According to DFT (PBEsol), randomly placed La vacancies in LaSi2 in I41/amd (6.2 per 100 lattice sites, or 19% of the La sites) (remark: from only two cells) has a DOS at E$_{F}$ of 0.43 states/(eV atom).

According to DFT (r2SCAN), a Zn atom (neighbours O at 1.91, 2.00, 2.07 and 2.41 Å; H at 1.65 Å; nearest metal Zn at 2.86 Å; 1.65 Å from the defect) at an O vacancy with one H 3.7 Å away (charge -1; as H on metal; the missing O was bonded to 4 Zn; the metals nearest to the vacant site are Zn at 1.3 Å, Zn at 1.7 Å, Zn at 1.7 Å, Zn at 2.8 Å and In at 3.3 Å) in In-Zn-O in the amorphous phase (In:Zn at. ratio 1:3) (remark: not checked against measurements; a learned potential made the glass; it may ionize in a larger cell; metals trap two of the electrons, and in HSE06 such forms are almost never as stable as charge +1; includes a lasting rearrangement of the glass; without the cell's charged background, about 0.2 eV higher per unit of positive charge; with the core hole its sign may differ) has an initial-state contribution to the Zn 1s binding energy shift from the average over Zn atoms in the defect-free film of 0.12 eV and a Zn 1s binding energy shift in the initial-state approximation, relative to the same atom without the defect of 0.49 eV.

According to ωB97M-V/C-PCM//B3LYP-D4, Ge–Ge bond rupture on H₂O attack in aqueous medium (germanium represented by the cluster GeH$_{2}$(GeH$_{3}$)–GeH$_{3}$) (6 further explicit waters, in pure water, direct path with no adduct) (remark: this method missed its lab check; no saddle was found, so a constrained structure stands in for it) has a free energy of activation for step 1 (Ge-Ge bond rupture with Ge-O bond formation) relative to the separate reactants at 25 °C of 177.6 kJ mol⁻¹.

According to hybrid DFT (HSE06), a Ga atom (bonded to 3 N at 1.95 to 2.00 Å; 1.9 Å from the defect's centre; 4.1 Å into the GaN from the interface at the N face (000-1) of GaN) at an N vacancy (charge 0; spin moment 1 μB; 3.6 Å into the GaN from the interface at the N face (000-1) of GaN) in a stack of coherent epitaxial film of Al$_{0.25}$Ga$_{0.75}$N on the (0001) surface of GaN (remark: one small model of the interface; the alloy is an ordered stand-in) has a Ga IAO charge (ground state) of 0.62 e.

At the HISS level, interstitial Fe in wurtzite GaN in P63mc (net spin 4 μB at charge +2 and 3 μB at charge +1) (remark: such values missed their lab check) shows a PL band width W(0 K) for electron capture by the +2 state of 0.44 eV and a luminescence band width at 0 K for capture of a hole by the defect with charge +1 of 0.41 eV.

According to hybrid DFT (HSE06), O interstitial near the amorphous HfO$_{2}$/amorphous InGaZnO$_{4}$ interface (6.9 Å into the amorphous InGaZnO4 from interface 2, bonded to 1 In + 1 O + 1 Zn at charge 0, bonded to 1 Ga + 3 Zn at charge -2, Fermi level at the VBM of amorphous InGaZnO4, against O2 molecules) (remark: one site in one model; includes a wider rearrangement of the stack; the defect moves or rebonds away from this site; not converged with the cell's size; its depth differs with its charge; not checked against measurements) has an E$_{f}$ (q = -2) of 4.30 eV.

According to DFT (r2SCAN), an ordered alloy with carbon at a site fraction x = 1/16 on the germanium sublattice of Ge in Fd$\bar{3}$m, No. 227 (neutral Ge15C cell of symmetry F-43m, in shear on (111) along [11-2], other stresses relaxed) has a length of the most stretched Ge–Ge bond at 0% shear strain of 2.493 Å, a length of the most stretched Ge–Ge bond at 1.4% shear strain of 2.497 Å, a length of the most stretched Ge–Ge bond at 3.5% shear strain of 2.502 Å, a length of the most stretched Ge–Ge bond at 7% shear strain of 2.512 Å, a length of the most stretched Ge–Ge bond at 10.5% shear strain of 2.525 Å and a length of the most stretched Ge–Ge bond at 14% shear strain of 2.541 Å.

At the r2SCAN+rVV10 level, a shorted capacitor of wurtzite Al0.67Sc0.33N (0001) between Pt(111) electrodes (8 cation planes thick, ordered alloy with zigzag chains of the rarer cation, fcc Pt strained to fit the film, single domain, with 1/3 O added for each outermost cation at its top interface, polarized away from the top interface) (remark: not checked against measurements; an interface reacted) shows a Φ$_{n}$(top interface) − Φ$_{n}$(stoichiometric top interface) of -0.36 eV.